First-principles data

formula & system & functional & remark & result \\
\hline
fcc Ir Σ9 (114)[1-10] symmetrical tilt grain boundary containing Mn & 0.8 at/nm² of solute & RPBE & the same calculation in r2SCAN missed its lab check; a lower structure may exist & segregation energy from its most stable site in bulk Ir (negative if bound) (most stable site) -0.21 eV \\
O diffusion along the coincidence interface of Ir(111) with N-terminated wurtzite AlN(000-1) & surface cell ratio 4:3, misorientation 30°, ε1 = 1% and ε2 = 1% in AlN & RPBE & the same calculation in r2SCAN missed its lab check; an idealized interface; metastable, as the host can rebuild around the defect & segregation energy from its most stable site in bulk Ir (negative if bound) -1.93 eV \\